First-principles data

We ran RPBE//r2SCAN+rVV10 on initially bare amorphous InGaZnO4, after adsorbing 0.9 HF per nm² (1.16 nm² cell) (remark: one patch of a glass that a learned potential made) and found that its E_vac(modified) − E_vac(unmodified), each relative to the potential deep in the slab is -0.55 eV.
When the recoil ejection of Si from the surface of bare Si(100)-p(2×2) surface with asymmetric dimers (kick 50° from the outward normal at a random open azimuth to the Si atom, which has 3 Si-Si bonds to the surface and is outermost, 1.18 nm² cell at 0 K, one trajectory after a recoil of 14.27 eV) is calculated with r2SCAN molecular dynamics, the height gained by the silicon atom after 8.31 fs is 0.52 Å, the height gained by the silicon atom after 17.1 fs is 1.04 Å, the height gained by the silicon atom after 26.47 fs is 1.53 Å, the height gained by the silicon atom after 37.39 fs is 2.02 Å, the height gained by the silicon atom after 50.84 fs is 2.52 Å and the height gained by the silicon atom after 69.37 fs is 3.02 Å.
We ran RPBE on rescaled PBEsol geometries on the B step (close-packed, with a triangular microfacet) on the N-ended (111) surface of TiN (space group Fm-3m) (unreconstructed, one layer high, from the vicinal (331) surface with terraces 6.0 Å wide, lowest-energy edge termination in PBEsol at midway chemical potentials, whose least coordinated atom is N with 3 neighbours, with 0.67 fewer N atoms per period than the crystal and its terraces would have) (remark: such dipoles came out smaller than the few measured ones) and found that its step-edge dipole p_step per unit cell along the step (positive if the work function drops) is 1.474 D.
We ran ωB97M-V//r2SCAN+rVV10 on the reaction Al(HCOO)* + F* + HCOOH(g) → Al(HCOO)2* + HF(g) at a top Al atom (originally bonded to 2 O and 2 F) on amorphous Al2O3 with 7.2 F/nm² (in-plane supercell area: 1.11 nm2) (remark: not checked against measurements; a state may be metastable; one patch of a glass that a learned potential made; the surface is metastable, as it has a lower form) and found that its ΔE_uptake of the ligand is 0.00 eV.
When the gas-phase reaction InCl2(OEt) → InCl2 + OEt is calculated with a collision-limit estimate on CCSD(T)//PBE0-D3(BJ) (remark: not checked against measurements), the maximum possible log10 k∞ at 200 °C, k∞ in s⁻¹ is -13.0, the maximum possible log10 k∞ at 300 °C, k∞ in s⁻¹ is -7.3 and the maximum possible log10 k∞ at 400 °C, k∞ in s⁻¹ is -3.3.
We ran r2SCAN on the (10-11) face of Si3N4 (space group P6_3/m, no. 176) (β-Si3N4-type structure, 15.9 Å slab, relaxed in the 1×1 cell, cut between atomic planes 0.26 Å apart, with N outermost on both sides) (remark: may depend on the slab's thickness; may be a surface state) and found that its ionization energy from the highest occupied level is 6.17 eV.
When a Se(C) center in C (space group Fd-3m, no. 227) (charge state +2) is calculated with PBEsol (remark: from a small supercell, whose images affect the defect strongly), the distance between Se and its 4 nearest C neighbours is 1.78 Å and the stretching force constant between selenium and each of its 4 nearest carbon atoms is 24.4 eV/Å².
We ran r2SCAN on the (001) surface of TiSi2 (space group Fddd) (C54 structure, axes b < a < c, 17.0 Å slab, relaxed in the 1×1 cell, cut between atomic planes 2.13 Å apart, with Ti and Si outermost on both sides, for the outermost Ti atom) and found that its atomic displacement along the outward surface normal from the bulk-truncated position is -0.01 Å, its displacement parallel to the surface from the ideal bulk site is 0.00 Å, its QTAIM atomic charge is 1.20 e and its nearest Ti–Si separation is 2.553 Å.
When WOF4 + H2O → W(OH)2F4 (addition, gas phase) is calculated with ωB97X-D3(BJ), the W Hirshfeld charge (first reactant) is 1.01 e, the d(H–O) of the reacting bond in the second reactant is 0.96 Å and the Mayer's bond order for the reacting hydrogen-oxygen bond in the second-listed reactant is 1.00.
When C2H4* dissociation to 2 CH2* on the Al termination of RuAl(100) is calculated with harmonic transition-state theory on rev-vdW-DF2 (remark: this method missed its lab check on barriers), the log10 kf(200 °C) in s⁻¹ is -8.7, the log10 kf(300 °C) in s⁻¹ is -4.8, the log10 kf(400 °C) in s⁻¹ is -2.0, the common logarithm of the rate constant of the back reaction in s⁻¹ per site, at 300 °C and unit coverages is 1.0 and the log10 of the probability of reaction per surface impingement from the gas at 300 °C is -13.3.
We ran DD-PBE0 on HSE06 geometries on a C(O) center in monoclinic ZrO2 (space group P2_1/c, no. 14) (charge +3, spin 1/2, on the O site with 3 Zr at a mean 2.09 Å, about C1 symmetry, nucleus: Zr with 6 O at 2.03 to 2.32 Å and 1 C at 2.48 Å, 2.48 Å from the atom with the most spin) and found that its quadrupolar coupling constant of ⁹¹Zr is -32.8 MHz and its Voronoi atomic spin population ρ is 0.061 electrons.
When adsorbed H2S on bare amorphous HfO2 (coverage 0.84 per nm², reacted: split into SH (on Hf) and H (on O), 1 S-H bond opened) is calculated with HSE06-D3//r2SCAN+rVV10 (remark: not checked against measurements; one small patch, and a learned potential made the glass; other products may be lower), the energy change on reactive adsorption of the gas-phase molecule (negative if exothermic) is -2.24 eV.